Crystal, Symmetry, Case, Method, Remark, Result
Ta2Se3S, No. 156, "neutral S on the Se site (site 3 of 3), cell size N_atoms = 24", LDA, -, density of states within about 0.4 eV of the Fermi energy 0.490 states/eV per atom
cupric oxide, No. 186, "substitutional Ga on the Cu site, Ga doping level: 25%", revPBE+D3(BJ), doubtful, density of states within about 0.4 eV of the Fermi energy 0.706 states/eV per atom
Si5C4Ge, No. 8, -, r2SCAN+SOC, -, density of states within about 0.4 eV of the Fermi energy 0.076 states/eV per atom
Mg2Sc, No. 194, -, optB88-vdW, -, density of states within about 0.4 eV of the Fermi energy 1.066 states/eV per atom
CrWN2, No. 25, "substitutional Ta on the W site, Ta doping level: 25%", PBE, -, density of states within about 0.4 eV of the Fermi energy 0.591 states/eV per atom
TiVSi4, No. 38, "substitutional W on the vanadium site, on 1 of 6 sublattice sites", PBE, -, density of states within about 0.4 eV of the Fermi energy 0.516 states/eV per atom
lanthanum hexaboride, No. 221, "neutral vacancy on the La sublattice, cell size N_atoms = 28", r2SCAN, -, density of states within about 0.4 eV of the Fermi energy 0.057 states/eV per atom
Li3Al2, No. 166, "substitutional Fe on the Al site, +1% equibiaxial strain in (0001) ∥ cubic {111}, replacing 1 in every 14", PBE, -, density of states within about 0.4 eV of the Fermi energy 0.305 states/eV per atom; spin polarization around the Fermi energy -20.02 %; net spin magnetic moment per cell 2.482 μ_B; maximum local spin moment 2.345 μ_B
lautite (CuAsS), -, -, rev-vdW-DF2, -, density of states within about 0.4 eV of the Fermi energy 0.100 states/eV per atom
orthorhombic PtSi, Pnma, "neutral Pt vacancy, 32-atom cell", PBEsol, -, density of states within about 0.4 eV of the Fermi energy 0.262 states/eV per atom
MnCoP, No. 189, -, PBE, "doubtful: the average over energy may be far from the value at the Fermi level itself, and can even change the other way", density of states within about 0.4 eV of the Fermi energy 0.658 states/eV per atom; spin polarization around the Fermi energy -26.15 %
Sn4SiGe3, No. 6, "neutral vacancy on the Ge sublattice (site 3 of 3), cell size N_atoms = 32", r2SCAN, -, density of states within about 0.4 eV of the Fermi energy 0.238 states/eV per atom
KNaCu2Mo2N4, P-42m, -, PBE+D2, -, density of states within about 0.4 eV of the Fermi energy 0.560 states/eV per atom
NbW3Se8, No. 25, "neutral Nb on the W site (site 1 of 3), cell size N_atoms = 24", r2SCAN+D3(BJ), -, density of states within about 0.4 eV of the Fermi energy 0.320 states/eV per atom
Hf3Nb2Al3, P63/mcm, "Sc substituting for Nb, 25% Sc", PBE, -, density of states within about 0.4 eV of the Fermi energy 0.825 states/eV per atom
A15 Nb3Ga, -, "substitutional Cd on the Ga site, Cd doping level: 25%", PW91, -, density of states within about 0.4 eV of the Fermi energy 1.201 states/eV per atom
TaNbCN, P3m1, -, PBEsol, -, density of states within about 0.4 eV of the Fermi energy 0.489 states/eV per atom
AuInTe2, R3m, -, r2SCAN, doubtful, density of states within about 0.4 eV of the Fermi energy 0.195 states/eV per atom
NbWAl10, No. 149, "substitutional Cd on the Al site (site 1 of 5), Cd doping level: 2.5%", PBE, doubtful, density of states within about 0.4 eV of the Fermi energy 0.346 states/eV per atom
NbWMo2S8, No. 1, "substitutional P on the S site (site 5 of 8), on 1 of 24 sublattice sites", r2SCAN+D3(BJ), doubtful, density of states within about 0.4 eV of the Fermi energy 0.276 states/eV per atom
B4N3As, No. 25, "substitutional Zn on the B site (next to 3 N), on 1 of 16 sublattice sites", PBE+D3(BJ), -, density of states within about 0.4 eV of the Fermi energy 0.036 states/eV per atom
TaMoS4, No. 187, "neutral Mo on the S site (next to 3 Mo), cell size N_atoms = 24", LAK, -, density of states within about 0.4 eV of the Fermi energy 0.334 states/eV per atom
PdPb4, No. 68, -, PBEsol, "doubtful: the average over energy may be far from the value at the Fermi level itself, and can even change the other way", density of states within about 0.4 eV of the Fermi energy 0.497 states/eV per atom
VNbC2, No. 12, -, PBE, -, density of states within about 0.4 eV of the Fermi energy 0.480 states/eV per atom
LaRuSi, P4/nmm, -, TPSS, -, density of states within about 0.4 eV of the Fermi energy 0.673 states/eV per atom
C15 HfZn2, No. 227, -, revTPSS, doubtful, density of states within about 0.4 eV of the Fermi energy 0.910 states/eV per atom
Ni2In3, No. 164, "neutral In on the Ni site, cell size N_atoms = 30", LDA, -, density of states within about 0.4 eV of the Fermi energy 0.272 states/eV per atom
Ba2IrO4, I4/mmm, "neutral O vacancy (next to 2 Ir), 35-atom cell", r2SCAN, -, density of states within about 0.4 eV of the Fermi energy 0.486 states/eV per atom
CV2, P-3m1, "neutral O interstitial, 27-atom cell", r2SCAN, -, density of states within about 0.4 eV of the Fermi energy 0.507 states/eV per atom
Sc4CuAgAl2, No. 123, -, PBEsol, -, density of states within about 0.4 eV of the Fermi energy 0.806 states/eV per atom
BaNbS3, P63/mmc, "Zr substituting for Nb, 1 in 6", PBEsol, doubtful, density of states within about 0.4 eV of the Fermi energy 0.217 states/eV per atom
TiTaCo6, No. 123, "substitutional Hf on the Ta site, on 1 of 4 sublattice sites", vdW-DF-cx, -, density of states within about 0.4 eV of the Fermi energy 1.212 states/eV per atom